Calculated properties

CdInSbSe (R3m), temperature: 600 K
functional: r2SCAN+rVV10
median heat-carrier MFP: 44 nm
v_median of heat-carrying phonons: 1.8 km/s
τ_median of heat-conducting phonons: 24 ps